Simulation summary

Ge3Si3N8 [Cc, No. 9] by HSE03 => calculated maximum bandgap in the neighbourhood of the Fermi energy 4.616 eV, calculated energy gap between occupied and unoccupied states 4.616 eV
lead dibromide [P3m1, No. 156] by r2SCAN+rVV10 => calculated Eg (direct) 2.884 eV [measured: PbBr2 (Pnma): band gap = 4.23 eV (from exciton spectrum)]
rock-salt NbC [Fm-3m] by RPBE => near-Fermi-level density of states (DOS, window half-width ≈ 0.2 eV) 0.372 states/eV per atom, Fermi velocity averaged over the Fermi surface 8.006 10⁵ m/s
HfTiSi2 [Pmn21, No. 31], (100)-oriented surface, slab thickness = 9.2 Å by PBEsol => mean NN distance 2.486 Å, geometric slab thickness excluding atomic radii 7.556 Å, shortest interatomic contact 2.384 Å
GaAlN2 [P3m1, No. 156], silicon-for-nitrogen substitution (site 1 of 6), 5.56% Si doping by PBEsol (remark: doubtful) => total spin magnetic moment of the cell 0.119 Bohr magnetons, largest single-site spin moment (m_max) 0.022 Bohr magnetons
Ga13C2 [R-3m, No. 166] by PET-MAD-S 1.6 (machine-learned potential) => lowest q = 0 optical phonon frequency ν_opt (minus sign if imaginary) 72.99 cm-1
In2GaPAs2 [Imm2, No. 44], (100)-oriented surface, slab thickness = 6.3 Å by PBE => surface energy per unit area 0.53 J m⁻²
Al2SbP [P-4m2, No. 115], neutral antisite aluminum on the antimony sublattice, 32-atom supercell by PBE (remark: doubtful: the moment doesn't fit the electron count, so bands are partly filled on this k-mesh) => total spin magnetic moment of the cell 1.554 Bohr magnetons, largest single-site spin moment (m_max) 0.112 Bohr magnetons
TiCu2Al [P4mm, No. 99], (110)-oriented surface, slab thickness = 10.3 Å by r²SCAN => surface energy per unit area 1.70 J m⁻²
Ni2SbPS6 [P31m] by r²SCAN => largest single-site spin moment (m_max) 0.899 Bohr magnetons
PtNiSi2 [Pmn21], (100) surface, 5.3 Å film by PBEsol (remark: doubtful: it includes the strain energy of another functional's geometry) => surface energy per unit area 1.94 J m⁻²
Sn2GeSiO8 [P2/m, No. 10], neutral antisite silicon on the germanium sublattice, supercell size: 48 atoms, reference: pure elements by MACE-MPA-0 (machine-learned potential) => defect formation energy -2.54 eV
cubic gallium monophosphide, (110)-oriented surface, slab thickness = 7.7 Å by MS2 (remark: doubtful: it includes the strain energy of another functional's geometry) => surface energy per unit area 0.87 J m⁻² [measured: surface energy = 1.5 J/m² (single crystal, (110) face, indentation bend fracture)]
Cd5STe4 [Cm], neutral Cd vacancy (site 4 of 5), 30-atom cell by PBE (remark: doubtful) => total spin magnetic moment of the cell 0.205 Bohr magnetons, largest single-site spin moment (m_max) 0.031 Bohr magnetons
tungsten(IV) sulfide [P63/mmc, No. 194], free-standing 2D crystal, 3-layer-thick film by rev-vdW-DF2 => calculated Eg (direct) 1.851 eV [measured: bulk WS2 (P63/mmc): smallest direct gap = 1.98 eV (300 K, A exciton transition energy, exciton binding not added)]
strontium dihydride [Fm-3m, No. 225], (111)-oriented surface, slab thickness = 10.2 Å by PBEsol => valence band maximum below the vacuum level 4.10 eV